First-principles data

Task: estimate the DFT-HSE06 result for Sn2BaSb2 (R-3m) (remark: without spin-orbit coupling).
Answer: theoretical band gap 0.09 eV

Q: What does DFT-r2SCAN give for IrP2 (C2/c)?
A: The magnetic moment is 0.00 μ_B/atom.